DFT results

HfRhPtCu [Pmmm] / r²SCAN / 5d orbital population per Hf atom (occupied states): 2.9 / hafnium 5d band centre (filled states only, Fermi level at zero): -4.14 eV / 4d orbital population per Rh atom (occupied states): 8.4 / rhodium 4d band centre (filled states only, Fermi level at zero): -3.23 eV / 5d orbital population per Pt atom (occupied states): 9.0 / platinum 5d band centre (filled states only, Fermi level at zero): -4.42 eV
U3ScSb5 [P63/mcm] / r2SCAN+rVV10 / 6d orbital population per U atom (occupied states): 2.6 / 5f orbital population per U atom (occupied states): 3.0 / uranium 5f band centre (filled states only, Fermi level at zero): -0.83 eV / 3d orbital population per Sc atom (occupied states): 1.9 / scandium 3d band centre (filled states only, Fermi level at zero): -2.20 eV / 5s orbital population per Sb atom (occupied states): 1.5